First-principles data

According to rev-vdW-DF2, CHNH on Si-terminated C54-TiSi2(111) has an adsorbate N–H bond length of 1.02 Å.
At the rev-vdW-DF2 level, Ti(NH)I2/TiN(100) with mixed N/Ti termination shows an adsorbate N–H bond length of 1.02 Å.
According to rev-vdW-DF2, Ta(NH)I5 adsorbed on N-terminated ε-TaN(10-11) (remark: a pose with a barely broken bond is lower; some starts fell apart, so it may be short-lived) has an adsorbate N–H bond length of 1.06 Å.
According to rev-vdW-DF2, MoO2(HBr)(NH)* on the Mo/N-terminated β-Mo2N(001) surface (remark: some starts fell apart, so it may be short-lived) has an adsorbate N–H bond length of 1.02 Å and a longest intra-adsorbate Mo-O bond length of 1.88 Å.
According to rev-vdW-DF2, Hf(NH2)Cl2/HfN(100) with mixed Hf/N termination has an adsorbate N–H bond length of 1.03 Å.
According to rev-vdW-DF2, CH2CNH on Si-terminated NiSi2(111) has an adsorbate N–H bond length of 1.02 Å.
According to rev-vdW-DF2, CHNH/MoSi2(110) (tetragonal phase, Mo/Si-terminated) has an adsorbate N–H bond length of 1.02 Å.